Within SevenNet-0 (machine-learned potential), LaLuO3 (P3m1) (-2.4% biaxial strain in the (0001) plane) is found to have a lowest optical phonon at the zone centre (negative if imaginary) of 89.15 cm⁻¹.

InGa₂Sb₃ (No. 156) was studied in DFT (LDA), where its lowest optical phonon at the zone centre (negative if imaginary) equals 33.40 cm⁻¹.

In experiments on unstrained Na2MoO4 (Fd-3m), the refractive index is 1.714. alpha-sodium molybdate (uniaxially strained by +0.5% along [001]) was studied in DFT (r2SCAN), where its lowest optical phonon at the zone centre (negative if imaginary) equals 119.4 cm⁻¹, its mean electronic relative permittivity equals 2.803, its long-wavelength refractive index (mean over directions) equals 1.674 and its birefringence (extraordinary less ordinary index) equals 0.003.

L10 NiFe (No. 123) ((001)-plane biaxial strain: +2%) was studied in SevenNet-l3i5 (machine-learned potential), where its lowest optical phonon at the zone centre (negative if imaginary) equals 191.8 cm⁻¹.

InBPAs (No. 25) was studied in DFT-PBE, where its lowest optical phonon at the zone centre (negative if imaginary) equals 67.88 cm⁻¹.

MgCd₇S₆Se₂ (No. 156) was studied in PET-MAD-S 1.6 (machine-learned potential), where its lowest optical phonon at the zone centre (negative if imaginary) equals 18.76 cm⁻¹.

Cd2AsBr (R3m) (on the lattice of Cd2AsI) was studied in PET-OMat-S+D3(BJ) (machine-learned potential), where its lowest optical phonon at the zone centre (negative if imaginary) equals 33.42 cm⁻¹.

Within revTPSS, CsBr₂F (No. 123) is found to have a lowest optical phonon at the zone centre (negative if imaginary) of -78.07 cm⁻¹.

NiAs-type manganese selenide ((0001)-plane biaxial strain: +1%) was studied in SevenNet-l3i5 (machine-learned potential), where its lowest optical phonon at the zone centre (negative if imaginary) equals 124.0 cm⁻¹.

Within DFT-PBEsol, B2 FeRh (Pm-3m) (-4.5% biaxial strain in the (001) plane) is found to have a lowest optical phonon at the zone centre (negative if imaginary) of 196.5 cm⁻¹.

Within DFT (r2SCAN), L10 TiGa (uniaxially strained by -1.2% along [001]) is found to have a lowest optical phonon at the zone centre (negative if imaginary) of 206.4 cm⁻¹.

Within DFT-PBEsol, CdZnS2 (R3m) (-1.5% biaxial strain in the (10-10) plane, other dimensions held) is found to have a lowest optical phonon at the zone centre (negative if imaginary) of 46.40 cm⁻¹.

ordered Mg₀.₅Zn₀.₅O (No. 31) (uniaxially strained by -2% along [010]) was studied in DFT-PBE, where its lowest optical phonon at the zone centre (negative if imaginary) equals 110.0 cm⁻¹.

Within MACE-MPA-0+D3(BJ) (machine-learned potential), ZnMgBr2I2 (Pmm2) is found to have a lowest optical phonon at the zone centre (negative if imaginary) of 28.94 cm⁻¹.

marcasite iron(II) disulfide was studied in DFT (r2SCAN), where its lowest optical phonon at the zone centre (negative if imaginary) equals 211.7 cm⁻¹.

Measurements on unstrained AlN (P63mc) find an electronic permittivity of 4.6. aluminum nitride ((10-10)-plane biaxial strain: +0.5%) was studied in DFT-PBE, where its lowest optical phonon at the zone centre (negative if imaginary) equals 235.6 cm⁻¹ and its mean electronic relative permittivity equals 4.558.

Hf₃ZrSe₅Te₃ (No. 6) was studied in PET-MAD-S 1.6+D3(BJ) (machine-learned potential), where its lowest optical phonon at the zone centre (negative if imaginary) equals 19.27 cm⁻¹.

Within MACE-MPA-0 (machine-learned potential), ordered Sn₀.₅Si₀.₅C (No. 156) ((0001)-plane biaxial strain: -1.5%) is found to have a lowest optical phonon at the zone centre (negative if imaginary) of 159.0 cm⁻¹.

Within DFT-PBE, t-hafnia ((001)-plane biaxial strain: -1%) (remark: doubtful) is found to have a lowest optical phonon at the zone centre (negative if imaginary) of 72.39 cm⁻¹.

Within PET-OMAD-S (machine-learned potential), Ge2SeTe (R-3m) is found to have a lowest optical phonon at the zone centre (negative if imaginary) of -74.74 cm⁻¹.

ordered Hg₀.₅Zn₀.₅Te (No. 156) (uniaxially strained by +0.5% along [0001]) was studied in DFT-PBE, where its lowest optical phonon at the zone centre (negative if imaginary) equals 18.48 cm⁻¹.

Within DFT-PBE, InAl₃P₂As₂ (No. 25) (lattice fixed to that of GaAl₃P₂As₂) is found to have a lowest optical phonon at the zone centre (negative if imaginary) of 58.86 cm⁻¹, a mean electronic relative permittivity of 9.310 and a long-wavelength refractive index (mean over directions) of 3.051.

Within PET-MAD-S 1.6 (machine-learned potential), a freestanding sheet of ordered InSe₀.₅S₀.₅ is found to have a lowest optical phonon at the zone centre (negative if imaginary) of 36.57 cm⁻¹.

tetragonal STO was studied in DFT-PBE, where its lowest optical phonon at the zone centre (negative if imaginary) equals -122.2 cm⁻¹.